* SnMgO2 [P4mm]: DFT (LDA) E<sub>f</sub> -2.08 eV/atom
* Mn<sub>3</sub>Ru<sub>3</sub>In<sub>2</sub>C<sub>2</sub> [P4mm]: MACE-MPA-0 (machine-learned potential) V/N 13.4 Å3/atom
* ZnIn<sub>2</sub>O<sub>4</sub> [Pnma], at 1.5 GPa: DFT-PBEsol V/N 12.7 Å3/atom
* NiSi2 [Fm-3m]: DFT (LDA) DOS within ~0.2 eV of E<sub>F</sub> 0.299 states/eV per atom, average v<sub>F</sub> 6.955 10⁵ m/s
* Ga<sub>2</sub>NCl, nanosheet: PW91 ionisation energy 5.74 eV
* GeZnO<sub>2</sub> [Pmma]: DFT (LDA) calculated energy band gap 0.00 eV
* alpha-SnO, (001) in-plane biaxial strain of +0.8%: DFT (LDA) calculated energy band gap 0.15 eV [measured: unstrained SnO (P4/nmm): band gap 0.7 eV (indirect, optical absorption)]
* ZrSSe [P6<sub>3</sub>mc]: PBE+D3(BJ) D<sub>calc</sub> 4.878 g/cm3, mean nearest-neighbor separation 2.614 Å, a-axis length 3.604 Å, average distance from the Zr site to its 6 nearest neighbors 2.640 Å